Calculated properties

orthorhombic BaGeO3(001)/tetragonal CuGaTe2(110) heterostructure by r2SCAN+rVV10 with HSE06 band edges => barrier height for holes going from the film to the substrate -3.26 eV, barrier height for electrons going from the substrate to the film 1.05 eV
crystalline HfV gate on ZrO2, with 4.5 interfacial O atoms per nm² by DFT (r2SCAN) (remark: a learned potential made the glass; this method failed its lab check) => effective work function of the metal on the dielectric 3.405 eV
Fm-3m Pt(111) on Pca21 ZrO2(110) by r2SCAN+rVV10 with HSE06 band edges (remark: this method failed a lab check: a barrier's change between two metals on one substrate) => n-type SBH 2.73 eV, p-type SBH 2.77 eV
cubic CoAl(111)/hexagonal BN(0001) by r2SCAN+rVV10 with HSE06 band edges (remark: this method failed a lab check: a barrier's change between two metals on one substrate) => n-type SBH 2.85 eV, p-type SBH 2.67 eV
N substituting for Si at the NiSi2(110)/Si(110) interface, 0.8·10¹⁴ at./cm² by DFT (r2SCAN) (remark: another sort of site lies lower; an idealized interface; this method failed its lab check) => segregation energy from bulk Si -1.27 eV, segregation energy E_seg from the NiSi2 interior -1.30 eV, Schottky barrier height change for electrons relative to the clean interface 0.10 eV
largely disordered AuCa gate on HfSiO4, with 2 interfacial O atoms per nm² by r2SCAN with HSE06 band edges (remark: a learned potential made the glass; doubtful) => p-type SBH 5.09 eV
rhombohedral Bi(01-15)/tetragonal Pb2ZrTiO6(110) [perovskite (100)] by r2SCAN+rVV10 (remark: this method failed a lab check: work of separation) => work of separation 0.38 J/m²
Sn(100)/ZrO2(210) (polar orthorhombic hafnia type) stack by r2SCAN+rVV10 => film–substrate separation 2.17 Å
BaCr gate on HfO2 by DFT (r2SCAN) (remark: a learned potential made the glass; this method failed a lab check: effective work function on HfO₂) => effective work function of the metal on the dielectric 3.293 eV
Pm-3m YPt3(110) on Pca21 ZrO2(110) by r2SCAN+rVV10 => d_min (film–substrate) 2.03 Å, interface dipole barrier 0.89 eV
La3In on GaN(10-10) by DFT (r2SCAN) => interfacial energy -0.97 J/m²
junction between KTaO3 and LaxBi1−xGaO3 (x = 0.5) (substrate: SrTiO3(001)) by a dielectric-dependent hybrid + SOC (remark: this method failed a lab check: barrier for electrons) => barrier height for electrons going from the first layer to the second layer 1.037 eV